Calculated properties

With rev-vdW-DF2, we obtain for substitutional F at a site 3.6 Å below the Cu(100) surface a height of F above the clean surface's top atoms of -3.91 Å, a displacement of F from the lattice site of 0.35 Å, a distance from F to the nearest Cu of 2.34 Å, a Bader charge of F of -0.73 e and a largest displacement of a host atom of 0.04 Å.